Computed values

Formula & Functional & Remark & Result \\
\hline
W/a-SiO2 & r2SCAN with HSE06 band edges & a learned potential made the glass; doubtful & p-type SBH 4.997 eV \\
Al3Sc(111)/MgTiO3(10−14) stack & r2SCAN+rVV10 with HSE06 band edges & - & n-type SBH 0.84 eV \\
Mg(0001)/TiAl-terminated Ti3AlN(001) stack & r2SCAN+rVV10 & - & interface separation energy 1.87 J/m^2; Wad (capped at 2γ_metal) 1.33 J/m^2; equilibrium wetting angle θeq 0 deg; interlayer distance at the interface 2.33 angstrom \\
Ta(110)/Zr-terminated CaZrO3(010) stack & r2SCAN+rVV10 & - & interlayer distance at the interface 2.08 angstrom \\